Simulation summary

optB88-vdW gives GeTe in Fmmm, #69 a calculated band gap of 0.0 eV. As measured, GeTe (amorphous) has an optical gap of 0.7 eV (amorphous).
BEEF-vdW gives the (001) facet of ordered Ta0.6Nb0.4C in Immm, #71 (d_slab = 15.7 Å) a calculated band gap of 0.0 eV.
HISS gives Hf3Rh2CuGaAl2 in Amm2, #38 a calculated band gap of 0.0 eV.
LDA predicts that the (100) facet of Sc2Te3 in Fddd, #70 (d_slab = 8.1 Å) has a calculated band gap of 0.5 eV.